r2SCAN+rVV10 run on PtSnS (No. 198) finished: total magnetic moment per atom = 0.00 μ_B/atom
r²SCAN run on LiLa4RhO8 (Cmmm) finished: total magnetic moment per atom = 0.00 μ_B/atom
r²SCAN run on Hf15WO32 (No. 8) (remark: the magnetic order is undecided) finished: total magnetic moment per atom = 0.04 μ_B/atom
HSE06+D3 run on AgZnGaSe3 (I-42d) finished: total magnetic moment per atom = 0.00 μ_B/atom
r²SCAN run on Y3Rh2Au3 (No. 189) finished: total magnetic moment per atom = 0.00 μ_B/atom
r2SCAN+U run on Ba2GdMoO6 (C2/m) finished: total magnetic moment per atom = 0.00 μ_B/atom
r2SCAN+rVV10 run on Rb2HgSnTe4 (No. 121) finished: total magnetic moment per atom = 0.00 μ_B/atom
r²SCAN run on Nd2ZnSi3 (No. 44) (remark: 4f moments left out) finished: total magnetic moment per atom = 0.00 μ_B/atom
GGA-PBEsol run on Na2Ti3O7 (No. 11) finished: total magnetic moment per atom = 0.00 μ_B/atom
r2SCAN+rVV10 run on Mg4ZnSe5 (P3m1) finished: total magnetic moment per atom = 0.00 μ_B/atom
r2SCAN+U run on Li4Ti7O16 (No. 58) finished: total magnetic moment per atom = 0.00 μ_B/atom
GGA-PBEsol run on LaPt5Ge3 (No. 36) finished: total magnetic moment per atom = 0.00 μ_B/atom
r²SCAN run on LiZnGe (P-6m2) finished: total magnetic moment per atom = 0.00 μ_B/atom
HSE06+D3 run on TlAsSe3 (No. 4) finished: total magnetic moment per atom = 0.00 μ_B/atom
r2SCAN+U run on Cu3Co3Te2O12 (No. 148) (remark: the magnetic order is undecided) finished: total magnetic moment per atom = 0.30 μ_B/atom
r2SCAN+rVV10 run on BiSb2 (No. 164) finished: total magnetic moment per atom = 0.00 μ_B/atom
r²SCAN run on TbNiGe (No. 62) (remark: 4f moments left out) finished: total magnetic moment per atom = 0.00 μ_B/atom
r²SCAN run on Fe13Co3 (No. 123) finished: total magnetic moment per atom = 2.48 μ_B/atom
r2SCAN+rVV10 run on Pb2S5 (P1) finished: total magnetic moment per atom = 0.00 μ_B/atom
r²SCAN run on inverse spinel Mn2FeO4 (No. 74) finished: total magnetic moment per atom = 0.57 μ_B/atom [expt.: Mn2FeO4 (spinel): saturation moment per atom 0.221 μB]
optB88-vdW run on 1T-HfTe2 finished: total magnetic moment per atom = 0.00 μ_B/atom
r2SCAN+rVV10 run on Hg8Cd7CrTe8S8 (No. 1) (remark: the magnetic order is undecided) finished: total magnetic moment per atom = 0.12 μ_B/atom
r²SCAN run on NaYO2 (No. 166) finished: total magnetic moment per atom = 0.00 μ_B/atom
r²SCAN run on Sr4IrZn3 (No. 25) finished: total magnetic moment per atom = 0.00 μ_B/atom
r²SCAN run on LiNi5Ge3 (No. 193) finished: total magnetic moment per atom = 0.00 μ_B/atom
HSE run on Lu3Ga5O12 garnet finished: total magnetic moment per atom = 0.00 μ_B/atom
r2SCAN0 run on Ca16MnZr15O48 (No. 2) (remark: the magnetic order is undecided) finished: total magnetic moment per atom = 0.04 μ_B/atom
HSE run on Ag16Ge7RuO24 (No. 1) finished: total magnetic moment per atom = 0.00 μ_B/atom
r²SCAN run on Zr31ReGa16 (No. 42) finished: total magnetic moment per atom = 0.00 μ_B/atom
r²SCAN run on La3Mg3Ni2 (C2/m) finished: total magnetic moment per atom = 0.00 μ_B/atom
r2SCANh run on In7Ga24BN32 (No. 215) finished: total magnetic moment per atom = 0.00 μ_B/atom
r²SCAN run on Cs2ZnSnTe4 (No. 121) finished: total magnetic moment per atom = 0.00 μ_B/atom